Computed values

PET-MAD-S 1.6 (machine-learned potential) gives the (101) surface of YCu4Zn2 (I4/mmm) (11.6 Å film) a surface energy of 1.57 J/m2.
MN15-L gives Mg-site Cd (Cd_Mg) in Mg2Sc2Ag3Zn (P-4m2, no. 115) (doped with 25% cadmium) a density of states within about 0.4 eV of the Fermi level of 0.547 states/eV per atom.
MACE-MPA-0 (machine-learned potential) predicts that V5Cu (Cmmm) has a shear modulus (Hill average) of 53.83 GPa, a Young's modulus (Hill average) of 144.9 GPa, a Poisson's ratio (Hill average) of 0.346, a longitudinal speed of sound in a polycrystal of 5.812 km/s, a transverse speed of sound in a polycrystal of 2.821 km/s and an elastic Debye temperature of 401.1 K.
r²SCAN+rVV10 gives a neutral vacancy on the Ag sublattice (V_Ag) (site 1 of 3) in Ag5SnSe6 (C2/m, no. 12) (36-atom supercell, elemental reference states) a formation energy of 0.62 eV.
r2SCAN meta-GGA predicts that BaPd2Ag4(1 0 0) surface (I4/mmm, no. 139) (7.0 Å thick) has a work function of 3.73 eV.
MACE-MPA-0 (machine-learned potential) gives Ca4CdCu3O8 (I4/mmm) a volume of 12.7 Å³/atom.
HSE06 hybrid DFT predicts that BeCdSe2(1 1 0) surface (I-42d, no. 122) (8.0 Å thick) has a computed smallest direct gap of 3.165 eV.
HSEsol gives a neutral vacancy on the Ga sublattice (V_Ga) (5-fold site) in Y2Ni4Ga3Si (P-4m2, no. 115) (30-site supercell) a density of states within about 0.4 eV of the Fermi level of 0.472 states/eV per atom.
r2SCAN meta-GGA gives a neutral vacancy on the Au sublattice (V_Au) (site 1 of 4) in Pt2PdAu9 (P4/mmm, no. 123) (24-atom supercell, elemental reference states) a formation energy of 0.90 eV.
TASK predicts that Th2NBiO (I-4m2, no. 119) has a computed widest gap near the Fermi level of 1.162 eV and a computed gap between filled and empty levels of 1.162 eV.
MACE-MPA-0 (machine-learned potential) predicts that HfZr2NbN4 (R3m) has a bulk modulus of 270 GPa.
HSE06 hybrid DFT gives Ca3Pd2As4 (C2/m, no. 12) (remark: doubtful: it includes the strain energy of another functional's geometry) a formation energy of -1.02 eV/atom.
r2SCAN meta-GGA predicts that a neutral O interstitial in MgCd4Zn3O8 (P3m1) (48-atom cell, from the pure elements) has a formation energy of 1.03 eV.
SOGGA gives the (10-11) surface of Sc4HfAl2 (R-3m) (12.3 Å film) a density of states within about 0.2 eV of the Fermi level of 1.218 states/eV per atom.
GGA-PBEsol predicts that an Er-for-In substitution in InGaZnO₄ (R3m) (1 in every 4 substituted) has a lattice constant a of 3.341 Å, a lattice constant c of 25.60 Å, a mean distance from the doped site to its 6 nearest neighbours of 2.257 Å and a change in volume per atom of 1.021 %.
r²SCAN+rVV10 gives Pt-site Ni (Ni_Pt) (site 1 of 3) in Pt5Al (Cmmm, no. 65) (substituted fraction x = 1/30) (remark: doubtful: it includes the strain energy of another functional's geometry) a substitution energy of -0.25 eV.
DSH predicts that Na4In3RhSe8 (R-3m) has a computed band gap of 1.92 eV.
r²SCAN+rVV10+SOC gives a neutral native Pb interstitial (Pb_i) in Pb2Se5 (P1, no. 1) (Pb-rich environment, 35 atoms per supercell) (remark: doubtful: it includes the strain energy of another functional's geometry) a formation energy of -0.36 eV.
r²SCAN+rVV10 predicts that SrCaPt (F-43m) has a computed gap between filled and empty levels of 0.000 eV.
r2SCAN meta-GGA predicts that Si-site Sb (Sb_Si) (8-fold site) in Sc2Pt4AlSi3 (P-4m2, no. 115) (substituted fraction x = 1/12) has a density of states within about 0.4 eV of the Fermi level of 0.484 states/eV per atom.
DFT-LDA predicts that YPd5Sn (P4/mmm) (remark: doubtful: it includes the strain energy of another functional's geometry) has a formation energy of -0.69 eV/atom.
GGA-PBEsol gives TaV3Ga2C2 (P3m1, no. 156) a volume of 12.2 Å³/atom.
PET-MAD-S 1.6 (machine-learned potential) predicts that CsTlTe (P3m1) has a bulk modulus of 14 GPa.
r2SCAN meta-GGA gives LiCaGaN2(0 1 0) surface (P2_1/c, no. 14) (10.3 Å thick) a surface energy of 1.45 J/m2.